{"formula": "monoclinic Sc2Fe2CSn2", "sg": "C2/m", "case": "(010) facet, t_film = 6.7 Å", "xc": "r²SCAN", "magnetic moment [μB per atom]": 0.63}
{"formula": "tetragonal AlInSr6", "sg": "I4/mmm", "case": "(100) facet, t_film = 8.6 Å", "xc": "HSE", "calculated band gap [eV]": 0.00}